| compound | space group | system | method | remark | result |
|---|---|---|---|---|---|
| HfO2 | Pca21 | C on O's site next to F on O's site, charge +2, spin 1/2, on the O site with 3 Hf at a mean 2.10 Å and the O site with 3 Hf at a mean 2.10 Å, about C1 symmetry, nucleus: Hf with 6 O at 2.04 to 2.26 Å and 1 C at 2.47 Å, 2.47 Å from the atom with the most spin | HSE06 | the electron may be partly the host's own; the isotropic part lacks core polarization | isotropic hyperfine coupling constant of ¹⁷⁷Hf 103 MHz; ¹⁷⁷Hf anisotropic hyperfine parameter b (A∥ = a + 2b) 8.87 MHz |
| clean Ge(001)-2×1 | - | reaction SnCl2(g) → SnCl2* (addition to dangling bonds; the Sn atom bridges the two sites) at neighbouring atoms of two dimers in one row (bare Ge and bare Ge), 2.56 nm² cell | RPBE//r2SCAN+rVV10 | r2SCAN+rVV10 missed its lab check on barriers; a barrierless path may exist; a lower path may exist; the saddle may be that of another motion | activation energy from the adsorbed state 0.35 eV; ΔE‡ measured from the infinitely separated reactants -0.69 eV |
| InGaZnO₄ (amorphous, quench rate = 3 K/ps) | - | O atom (bonded to 2 Ga and 2 Zn; 3.84 Å from the defect) at interstitial H (charge -1; as a hydroxyl; nearest metals Ga at 2.3 Å, Zn at 2.4 Å, Zn at 2.5 Å, Zn at 2.6 Å and In at 2.6 Å) | r2SCAN | such values missed their lab check; a learned potential made the glass; it may ionize in a larger cell; metals trap two of the electrons, and in HSE06 such forms are almost never as stable as charge +1 | ¹⁷O NMR quadrupolar coupling parameter C_Q 3.94 MHz; EFG tensor asymmetry 0.59 |
| gaseous Fe(OAc)2 | - | name: bis(acetato)iron | G0W0@ωB97X-D3(BJ)//ωB97X-D3(BJ) | not checked against measurements | vertical ionization energy from occupied level 7 (counted from the HOMO, degenerate levels as one) 11.8 eV; vertical ionization energy from occupied level 8 (counted from the HOMO, degenerate levels as one) 12.3 eV; vertical ionization energy from occupied level 9 (counted from the HOMO, degenerate levels as one) 12.5 eV; vertical ionization energy from occupied level 10 (counted from the HOMO, degenerate levels as one) 12.5 eV; vertical ionization energy from occupied level 11 (counted from the HOMO, degenerate levels as one) 13.2 eV; vertical ionization energy from occupied level 12 (counted from the HOMO, degenerate levels as one) 13.3 eV |